We ran DFT-LDA on SiSn (space group P3m1) and found that its calculated lowest direct band-gap energy E$_{dir}$ is 0.467 eV.

When Mo3Re7 (space group P3m1) is calculated with SevenNet-l3i5 (machine-learned potential), the heat of formation is 0.1 eV/atom.

When a free-standing 2D crystal of BiSbSeTe$_2$ is calculated with GGA-PBEsol, the calculated lowest direct band-gap energy E$_{dir}$ is 0.938 eV.

When ZrSiC$_2$ (space group #186) is calculated with GGA-PBE, the orientationally averaged effective hole mass (harmonic average) is 0.764 mₑ.